Calculated properties

According to PBEsol, the (11-20) surface of KBaSb [P63/mmc] (8.9 Å film) has an ionization energy of 2.77 eV.
According to r2SCAN, a (11-20)-oriented Ga3NPSb surface [P3m1, #156] (3.7 Å film) has an ionization energy of 5.57 eV.
According to LDA, the (11-20) surface of Cd2Zn2S3Se [R3m] (8.0 Å film) has an ionization energy of 6.01 eV.
At the PBEsol level, indium at the tungsten position (In(W)) in a sheet of ordered W0.5Mo0.5S0.5Se1.5 (1 in 6) (remark: doubtful) shows an ionization energy of 5.27 eV.